[ωB97M-V/SMD//B3LYP-D4] second transition state in the aqueous cleavage of the Ti-O bond of Ti(OH)2F-OTi(OH)3 (a cluster model of TiO2) by H2O2 (keeping its O-O bond), 3 further explicit waters, etchant at 1 mol/L, a path on which the metal first binds the new group; at this point: H transfer: Ti-O Wiberg bond order (bond to the leaving group) = 0.97, intrinsic atomic orbital charge on the central Ti = 1.54 e, intrinsic atomic orbital charge on the leaving O = -0.74 e
[ωB97M-V/SMD//B3LYP-D4] second transition state in the aqueous cleavage of the Ti-O bond of Ti(OH)3-OSi(OH)3 (a cluster model of a silicate of Ti) by F⁻, 3 further explicit waters, etchant at 1 mol/L, a path on which the metal first binds the new group; at this point: 2 H transfers: Ti-O Wiberg bond order (bond to the leaving group) = 0.37, intrinsic atomic orbital charge on the central Ti = 1.48 e, intrinsic atomic orbital charge on the leaving O = -0.96 e